Task: estimate the r2SCAN result for Ni substituting for Pd (site 3 of 3) in Ti4Pd5Zn (P4/mmm) (1 in 20) (remark: doubtful: the cells may be in different spin or electronic states, so their differences needn't come from the stated change).
Answer: substitution energy -0.22 eV